[RPBE] BaPd2PbAs(001) surface in I4/mmm, tetragonal, slab: large: adsorption energy of C by RPBE = 4.65 eV, adsorption energy of O by RPBE = 0.13 eV, adsorption energy of C less that of O by RPBE = 4.524 eV